Computed values

compound, symmetry, system, method, remark, result
ordered Hf₀.₂₅Zr₀.₇₅N, #187, "substitutional niobium impurity at the hafnium site, 1 in every 4 substituted", HSE, -, density of states within about 0.4 eV of the Fermi level 0.212 states/eV per atom
ordered WS₁.₅Te₀.₅, #10, "neutral tellurium on the tungsten site (next to 5 S and 1 Te), 24-atom host supercell, chemical potentials taken from the elemental phases", LAK, doubtful: it includes the strain energy of another functional's geometry, defect formation energy 6.37 eV
Hf2In5, -, "(100) film, about 10 Å thick, with Tl for the outermost In", DFT-LDA, -, work function 4.04 eV
Ti₃WAl₂C₂, #156, "neutral tungsten on the aluminum site (next to 6 Al and 6 Ti), 32-atom simulation cell", r²SCAN, -, density of states within about 0.4 eV of the Fermi level 0.459 states/eV per atom